Computed values

Within HSE06, interstitial H in alpha-quartz GeO2 in P3121 (charge 0, spin 1/2, about C1 symmetry, nucleus: Ge with 4 O at 1.73 to 1.75 Å, 3.21 Å from the atom with the most spin) (remark: this charge is never the stable one) is found to have a ⁷³Ge NQCC (eQV_zz/h) of 14.5 MHz, a η_Q of 0.54, a net spin within the atom's Voronoi cell of 0.017 electrons, an integrated s spin density inside the atomic PAW sphere of 0.011 electrons, a N_p↑ − N_p↓ in the atom's PAW sphere of 0.008 electrons and a d-projected spin magnetization within the atom's PAW sphere of 0.001 electrons.